We ran DD-PBE0 on HSE06 geometries on Cd replacing Ga adjacent to Mn replacing Ga in GaN (charge +1, spin 1, about Cs symmetry, nucleus: Ga with 4 N at 1.93 to 2.04 Å, 3.18 Å from the atom with the most spin) (remark: the isotropic part lacks core polarization) and found that its Fermi contact term for ⁶⁹Ga is 23.2 MHz and its ⁶⁹Ga anisotropic hyperfine parameter b (A∥ = a + 2b) is 1.53 MHz. We ran r2SCAN on HSE06 geometries on Re on Ga's site in beta-Ga2O3 [C2/m] (charge +3, spin 1/2, on the Ga site with 6 O at a mean 2.00 Å, about Cs symmetry, nucleus: Ga with 4 O at 1.81 to 1.92 Å, 3.42 Å from the atom with the most spin, mean of 2 alike) (remark: the isotropic part lacks core polarization; in a test radical the isotropic part was over 25% off the all-electron value) and found that its Fermi contact term for ⁶⁹Ga is 65.4 MHz and its ⁶⁹Ga anisotropic hyperfine parameter b (A∥ = a + 2b) is 4.46 MHz.